r2SCAN predicts that GaAl<sub>2</sub>PSbAs (P1) has an alloy formation enthalpy from the Cm parent compounds GaAl<sub>2</sub>PAs<sub>2</sub> and GaAl<sub>2</sub>PSb<sub>2</sub> of 11.76 meV/atom.